As3 Ca1 Cu4 (P4/mmm), (102)-oriented surface by DFT-r2SCAN -> work function φ 4.55 eV